Computed values

We ran spin-polarised G0W0@HSE06 (with r2SCAN+U's spin-orbit coupling added) on FeAl2VO6 (space group R3) (start: HSE06) and found that its Eg (HSE06+G0W0+SOC) is 2.72 eV, its conduction band edge spin splitting (HSE06+G0W0 with SOC) is 1.89 eV and its energy of the lowest unoccupied d state above the CBM (G0W0 on HSE06, with SOC) is 0.00 eV. When Fe2AlVO6 (space group No. 146) (start: HSE06) is calculated with spin-polarised G0W0@HSE06 (with r2SCAN+U's spin-orbit coupling added), the Eg (HSE06+G0W0+SOC) is 2.18 eV, the conduction band edge spin splitting (HSE06+G0W0 with SOC) is 1.97 eV and the energy of the lowest unoccupied d state above the CBM (G0W0 on HSE06, with SOC) is 0.00 eV. We ran spin-polarised G0W0@HSE06 (with r2SCAN+U's spin-orbit coupling added) on CuCd3O4 (space group C2/m) (start: HSE06) and found that its Eg (HSE06+G0W0+SOC) is 1.83 eV, its conduction band edge spin splitting (HSE06+G0W0 with SOC) is 0.00 eV and its energy of the lowest unoccupied d state above the CBM (G0W0 on HSE06, with SOC) is 2.04 eV. When LiFeCr4S8 (space group No. 2) (start: HSE06) is calculated with spin-polarised G0W0@HSE06 (with PBEsol+U's spin-orbit coupling added), the Eg (HSE06+G0W0+SOC) is 1.29 eV, the conduction band edge spin splitting (HSE06+G0W0 with SOC) is 1.31 eV and the energy of the lowest unoccupied d state above the CBM (G0W0 on HSE06, with SOC) is 0.00 eV. When trirutile Ta2VO6 (start: HSE06) is calculated with spin-polarised G0W0@HSE06 (with PBEsol+U's spin-orbit coupling added), the Eg (HSE06+G0W0+SOC) is 1.47 eV, the conduction band edge spin splitting (HSE06+G0W0 with SOC) is 0.00 eV and the energy of the lowest unoccupied d state above the CBM (G0W0 on HSE06, with SOC) is 0.00 eV. When Fe2GeO4 (space group Fd-3m) (start: HSE06) is calculated with spin-polarised G0W0@HSE06 (with r2SCAN+U's spin-orbit coupling added), the Eg (HSE06+G0W0+SOC) is 2.54 eV, the conduction band edge spin splitting (HSE06+G0W0 with SOC) is 0.00 eV and the energy of the lowest unoccupied d state above the CBM (G0W0 on HSE06, with SOC) is 1.33 eV. We ran spin-polarised G0W0@HSE06 (with r2SCAN+U's spin-orbit coupling added) on FeMo3O6 (space group No. 146) (start: HSE06) and found that its Eg (HSE06+G0W0+SOC) is 1.71 eV, its conduction band edge spin splitting (HSE06+G0W0 with SOC) is 0.00 eV and its energy of the lowest unoccupied d state above the CBM (G0W0 on HSE06, with SOC) is 0.00 eV. We ran spin-polarised G0W0@HSE06 (with r2SCAN+U's spin-orbit coupling added) on MgFeVO4 (space group No. 74) (start: HSE06) and found that its Eg (HSE06+G0W0+SOC) is 1.88 eV, its conduction band edge spin splitting (HSE06+G0W0 with SOC) is 2.56 eV and its energy of the lowest unoccupied d state above the CBM (G0W0 on HSE06, with SOC) is 0.00 eV. We ran spin-polarised G0W0@HSE06 (with r2SCAN+U's spin-orbit coupling added) on Fe2CrVO6 (space group R3) (start: HSE06) and found that its Eg (HSE06+G0W0+SOC) is 2.17 eV, its conduction band edge spin splitting (HSE06+G0W0 with SOC) is 1.82 eV and its energy of the lowest unoccupied d state above the CBM (G0W0 on HSE06, with SOC) is 0.00 eV. We ran spin-polarised G0W0@HSE06 (with r2SCAN+U's spin-orbit coupling added) on CuCd4O5 (space group No. 2) (start: HSE06) and found that its Eg (HSE06+G0W0+SOC) is 1.74 eV, its conduction band edge spin splitting (HSE06+G0W0 with SOC) is 0.00 eV and its energy of the lowest unoccupied d state above the CBM (G0W0 on HSE06, with SOC) is 2.03 eV. When FeVO3 (space group No. 148) (start: HSE06) is calculated with spin-polarised G0W0@HSE06 (with r2SCAN+U's spin-orbit coupling added), the Eg (HSE06+G0W0+SOC) is 1.64 eV, the conduction band edge spin splitting (HSE06+G0W0 with SOC) is 1.93 eV and the energy of the lowest unoccupied d state above the CBM (G0W0 on HSE06, with SOC) is 0.00 eV. We ran spin-polarised G0W0@HSE06 (with r2SCAN+U's spin-orbit coupling added) on Ni4AlGeO8 (space group No. 160) (start: HSE06) and found that its Eg (HSE06+G0W0+SOC) is 2.49 eV, its conduction band edge spin splitting (HSE06+G0W0 with SOC) is 1.46 eV and its energy of the lowest unoccupied d state above the CBM (G0W0 on HSE06, with SOC) is 0.00 eV. When CuMnAsO4 (space group Cmcm) (start: HSE06) is calculated with spin-polarised G0W0@HSE06 (with r2SCAN+U's spin-orbit coupling added), the Eg (HSE06+G0W0+SOC) is 2.38 eV, the conduction band edge spin splitting (HSE06+G0W0 with SOC) is 0.00 eV and the energy of the lowest unoccupied d state above the CBM (G0W0 on HSE06, with SOC) is 2.79 eV. We ran spin-polarised G0W0@HSE06 (with r2SCAN+U's spin-orbit coupling added) on MgSn2VO6 (space group No. 146) (start: HSE06) and found that its Eg (HSE06+G0W0+SOC) is 1.67 eV, its conduction band edge spin splitting (HSE06+G0W0 with SOC) is 0.00 eV and its energy of the lowest unoccupied d state above the CBM (G0W0 on HSE06, with SOC) is 4.16 eV. We ran spin-polarised G0W0@HSE06 (with PBEsol+U's spin-orbit coupling added) on Ge2V3S6 (space group R-3) (start: HSE06) and found that its Eg (HSE06+G0W0+SOC) is 2.27 eV, its conduction band edge spin splitting (HSE06+G0W0 with SOC) is 0.00 eV and its energy of the lowest unoccupied d state above the CBM (G0W0 on HSE06, with SOC) is 0.96 eV. When Cu3MnInSnO6 (space group C2) (start: HSE06) is calculated with spin-polarised G0W0@HSE06 (with r2SCAN+U's spin-orbit coupling added), the Eg (HSE06+G0W0+SOC) is 2.43 eV, the conduction band edge spin splitting (HSE06+G0W0 with SOC) is 0.00 eV and the energy of the lowest unoccupied d state above the CBM (G0W0 on HSE06, with SOC) is 3.39 eV.